| Formula | Symmetry | System | Method | Remark | Result |
|---|---|---|---|---|---|
| HfPdAgGa | F$\bar{4}$3m, #216 | - | HSE06 hybrid DFT | doubtful: it includes the strain energy of another functional's geometry | formation energy -0.48 eV per atom |
| NiAl$_{2}$ | P$\bar{6}$2m, #189 | - | r2SCAN meta-GGA | - | volume 13.1 Å³ per atom |
| CdAl$_{2}$O$_{4}$ | Pnma, #62 | - | r²SCAN+D3(BJ) | - | electron effective mass 0.35 electron masses |
| InGaP$_{2}$ | Cmmm, #65 | at 1.5 GPa | r²SCAN+D3(BJ) | - | static dielectric constant 11.0 |